Calculated properties

r2SCAN meta-GGA gives a random alloy of Ag3As0.5P0.5O4 [P-43n, cubic] (remark: The cell didn't keep the structure that is given, since the atoms of one kind of site moved 0.28 Å together, so its values are those of a distorted form) a ΔH_mix of -1.2 meV/atom, an Ω (regular solution model) of -0.038 eV per shared site, a ρ of 6.50 g/cm3 and a relative excess volume V^E/V_Vegard of 0.1 %.
r2SCAN meta-GGA gives a random alloy of Ag0.746Rh0.254 [Fm-3m, cubic] a ΔH_mix of 145.3 meV/atom, an Ω (regular solution model) of 0.767 eV per shared site, a ρ of 10.87 g/cm3 and a relative excess volume V^E/V_Vegard of -0.3 %.
r²SCAN+rVV10 predicts that a random alloy of Mo(S0.3665Te0.6335)2 [P63/mmc, hexagonal] has a ΔH_mix of 26.8 meV/atom, an Ω (regular solution model) of 0.173 eV per shared site, a ρ of 6.66 g/cm3 and a relative excess volume V^E/V_Vegard of 3.1 %.
r2SCAN meta-GGA predicts that a random alloy of Fe2Mn0.75V0.25Al [I4/mmm, tetragonal] (remark: The cell didn't keep the structure that is given, since it was strained by 11%, so its values are those of a distorted form) has a ΔH_mix of 27.9 meV/atom, an Ω (regular solution model) of 0.594 eV per shared site, a ρ of 6.36 g/cm3 and a relative excess volume V^E/V_Vegard of 3.0 %.
r²SCAN+rVV10 predicts that a random alloy of Cu2HgSnTe1.5S2.5 [I-42m] has a ΔH_mix of 31.2 meV/atom, an Ω (regular solution model) of 0.267 eV per shared site, a ρ of 6.20 g/cm3 and a relative excess volume V^E/V_Vegard of -0.1 %.
r2SCAN meta-GGA gives a random alloy of (Lu0.75Sc0.25)2Si2O7 [C2/m, monoclinic] a ΔH_mix of 3.1 meV/atom, an Ω (regular solution model) of 0.090 eV per shared site, a ρ of 5.58 g/cm3 and a relative excess volume V^E/V_Vegard of -0.1 %.
r²SCAN+U predicts that a random alloy of Mo0.25Ir0.75O2 [P42/mnm, tetragonal] has a ΔH_mix of 11.4 meV/atom, an Ω (regular solution model) of 0.182 eV per shared site, a total spin moment per atom of 0.09 μ_B/atom, a ρ of 10.22 g/cm3 and a relative excess volume V^E/V_Vegard of 0.0 %.
r2SCAN meta-GGA gives a random alloy of TiSi0.75B0.25 [Pnma, orthorhombic] a ΔH_mix of 72.5 meV/atom, an Ω (regular solution model) of 0.774 eV per shared site, a ρ of 4.33 g/cm3 and a relative excess volume V^E/V_Vegard of 0.8 %.
r²SCAN+rVV10 gives a random alloy of Hf0.9Zr0.1Se3 [P21/m, monoclinic] a ΔH_mix of 0.0 meV/atom, an Ω (regular solution model) of 0.000 eV per shared site, a ρ of 7.13 g/cm3 and a relative excess volume V^E/V_Vegard of 0.1 %.
r²SCAN+rVV10 gives a random alloy of CuAl0.125Ga0.875Te2 [I-42d, tetragonal] a ΔH_mix of 0.2 meV/atom, an Ω (regular solution model) of 0.007 eV per shared site, a ρ of 5.91 g/cm3 and a relative excess volume V^E/V_Vegard of 0.0 %.
r2SCAN meta-GGA predicts that a random alloy of Ru0.75Ti0.25 [P63/mmc] has a ΔH_mix of -199.6 meV/atom, an Ω (regular solution model) of -1.064 eV per shared site, a ρ of 10.32 g/cm3 and a relative excess volume V^E/V_Vegard of -1.8 %.
r2SCAN meta-GGA gives a random alloy of YNb0.65Ta0.35O4 [C2/c, monoclinic] a ΔH_mix of 0.3 meV/atom, an Ω (regular solution model) of 0.008 eV per shared site, a ρ of 6.23 g/cm3 and a relative excess volume V^E/V_Vegard of 0.0 %.